Computed values

Formula, Space group, Theory, Result
Cu3K2RbSb2, "R-3m, No. 166", r2SCAN+rVV10 shifted to the HSE06 gap, no(589 nm) 3.80; nc(589 nm) 3.30
InScLi2O4, "P2/m, No. 10", r2SCAN shifted to the HSE06 gap, refractive index at 589 nm for light polarized almost perpendicular to the bc plane 1.89; refractive index at 589 nm at 3° to the c axis 1.96; refractive index nb at 589 nm 1.98
Ba2PtUS6, I4/m, r2SCAN+rVV10 shifted to the HSE06 gap, no(589 nm) 3.85; nc(589 nm) 3.31
Bi2CdPtO6, R3, r2SCAN shifted to the HSE06 gap, no(589 nm) 2.79; nc(589 nm) 2.69